Simulation summary

cubic La<sub>3</sub>Ga (Pm-3m) / r2SCAN+rVV10 / formation energy: -0.3 eV per atom